DFT results

crystal & system & method & remark & wavenumber of the soft transverse optical phonon polarised along a [cm-1] & soft-mode wavenumber along b [cm-1] & soft-mode frequency along the c axis [cm-1] & relative weight of the soft mode in the phonon part of the permittivity (E ∥ a) & soft-mode fraction of the ionic dielectric tensor component ε_ion,bb & Δε_soft/ε_ion along c \\
\hline
anatase TiO2 & (100) film at 0% biaxial strain, space group I41/amd, the ideal anatase cell's axes & PBEsol & the same calculation in r2SCAN+rVV10 missed its lab check; r2SCAN+rVV10 missed a lab check of how strain shifts anatase's soft mode & 226 & 226 & 326 & 0.82 & 0.82 & 1 \\
perovskite BaTiO3 & (001) film at -2% biaxial strain, space group P4mm, pseudocubic axes a ≤ b & r2SCAN+rVV10 & this method missed its lab check; the cell is polar, so this may be a frozen ferroelectric's response; r2SCAN+rVV10 missed a lab check of how strain shifts anatase's soft mode & 90 & 90 & 175 & 0.99 & 0.99 & 0.40 \\
TiO2 (rutile phase, 8-f.u. supercell, 1 Ti replaced with Ge) & stress-free, space group C2/m, the ideal rutile cell's axes a ≤ b & LDA & the same calculation in r2SCAN+rVV10 missed its lab check; undoped rutile TiO2 comes out much too soft & 82 & 82 & 110 & 0.18 & 0.18 & 0.39 \\
8-formula-unit SrTiO3 perovskite supercell with 2 La substituted for Sr and 2 Sc for Ti & 1 SQS, stress = 0, SG Cc, pseudocubic a ≤ b ≤ c & r2SCAN+rVV10 & this method missed its lab check; the cell is polar, so this may be a frozen ferroelectric's response; omits the quantum motion that keeps real SrTiO3 non-polar & 144 & 144 & 136 & 0.18 & 0.18 & 0.13 \\
rutile TiO2 with 2 Y for Ti and 2 interstitial H in 8 formula units & lowest arrangement found, stress-free, space group Ima2, the ideal rutile cell's axes a ≤ b & r2SCAN+rVV10 & this method missed its lab check; undoped rutile TiO2 comes out much too soft & 222 & 222 & 135 & 0.55 & 0.55 & 0.30 \\
Al/Sb co-substituted anatase TiO2 with 1 Al and 1 Sb on the Ti sublattice per 16 f.u. & most stable configuration found, fully relaxed cell, orthorhombic Pmm2, parent anatase axes with a ≤ b & LDA & the same calculation in r2SCAN+rVV10 missed its lab check & 256 & 213 & 328 & 0.51 & 0.13 & 0.11 \\
perovskite BaTiO3 supercell of 8 formula units with 1 Ti replaced by Mg and another 2 by Ta & zero-stress geometry with Cm symmetry, lowest-energy atomic arrangement found, axes chosen so that apc ≤ bpc ≤ cpc & PBEsol & the same calculation in r2SCAN+rVV10 missed its lab check; the cell is polar, so this may be a frozen ferroelectric's response & 111 & 86 & 86 & 0.45 & 0.14 & 0.14 \\
Er-substituted rutile TiO2 with interstitial hydrogen (8-f.u. supercell, 1 Er_Ti, 1 H_i) & space group P1, lowest-energy configuration sampled, fully relaxed at zero pressure, a ≤ b in the parent rutile frame & PBEsol & the same calculation in r2SCAN+rVV10 missed its lab check; the cell is polar, so this may be a frozen ferroelectric's response; undoped rutile TiO2 comes out much too soft & 171 & 171 & 102 & 0.64 & 0.57 & 0.22 \\
a (101) superlattice of rutile TiO2 and GeO2 & 1 and 1 cation planes in turn, stress-free, space group P21/c, the ideal rutile cell's axes & LDA & the same calculation in r2SCAN+rVV10 missed its lab check; undoped rutile TiO2 comes out much too soft & 62 & 54 & 62 & 0.87 & 0.87 & 0.26 \\
anatase TiO2 with 2 Nd for Ti and 1 O vacancy in 12 formula units & lowest arrangement found, stress-free, space group P1, the ideal anatase cell's axes a ≤ b & PBEsol & the same calculation in r2SCAN+rVV10 missed its lab check; the anatase cell is partly reconstructed & 58 & 260 & 271 & 0.08 & 0.14 & 0.15 \\
a (001) superlattice of rock-salt MgO and BeO & 1 and 1 cation planes in turn, stress-free, space group P21, pseudocubic axes a ≤ b & PBEsol & the same calculation in r2SCAN+rVV10 missed its lab check; the rock-salt cell is probably only metastable & 227 & 313 & 393 & 0.13 & 0.21 & 0.33 \\
perovskite-type CaHfO3 & (110) thin film at a biaxial misfit strain of +2%, Pnma symmetry, a ≤ b in pseudocubic notation & r2SCAN+rVV10 & this method missed its lab check; r2SCAN+rVV10 missed a lab check of how strain shifts anatase's soft mode & 184 & 184 & 88 & 0.16 & 0.16 & 0.33 \\
rutile-phase TiO2 containing 1 Sc and 1 Sb in place of Ti atoms per 8 formula units & most favorable arrangement found, cell and ions relaxed, space group C2/m, axes referred to ideal rutile, a ≤ b & PBEsol & the same calculation in r2SCAN+rVV10 missed its lab check; undoped rutile TiO2 comes out much too soft & 114 & 114 & 67 & 0.28 & 0.28 & 0.87 \\
rutile cell of 8 TiO2 formula units with substitution of 1 Gd for Ti and 1 F for O & space group P1, lowest-energy configuration sampled, fully relaxed at zero pressure, a ≤ b in the parent rutile frame & PBEsol & the same calculation in r2SCAN+rVV10 missed its lab check; the cell is polar, so this may be a frozen ferroelectric's response; undoped rutile TiO2 comes out much too soft & 208 & 208 & 113 & 0.24 & 0.31 & 0.13 \\
Ruddlesden-Popper phase Ba2ZrO4 & (001) film, +2% epitaxial strain, P42/ncm phase, ideal RP cell axes, a ≤ b & PBEsol & the same calculation in r2SCAN+rVV10 missed its lab check; r2SCAN+rVV10 missed a lab check of how strain shifts anatase's soft mode & 94 & 94 & 153 & 0.39 & 0.39 & 0.46 \\
anatase (TiO2)_16 containing 1 substitutional Si at Ti positions & unstressed P-4m2 structure, a ≤ b in the ideal anatase setting & PBEsol & the same calculation in r2SCAN+rVV10 missed its lab check & 240 & 240 & 313 & 0.33 & 0.33 & 0.23 \\